CH$_3$OH* → CH$_3$O* + H* on Ru(10$\bar{1}$5) at a TMM precoverage of 2.2 nm⁻², 1.35 nm² cell, tmm: trimethylenemethane by rev-vdW-DF2 (remark: this method missed its lab check on clean surfaces' barriers; the layer rearranges into a lower form than its reference; the layer has a lower arrangement that the search missed; counts from the reactant's rearranged layer; the top may be too high, as its layer is in a higher form than the reactant's; the search may have missed a lower arrangement of the layer) → forward activation barrier from the adsorbed reactant 0.47 eV, reverse barrier height, E$_b$,rev, from products at infinite separation on the surface 1.36 eV
formation of HCOO* and H* from HCOOH* on the Ir(211) slab with EtCp preadsorbed at a surface density of 1.6 nm⁻², periodic surface cell of 1.82 square nanometres by RPBE//rev-vdW-DF2 → forward activation barrier from the adsorbed reactant 0.07 eV, reverse barrier height, E$_b$,rev, from products at infinite separation on the surface 1.25 eV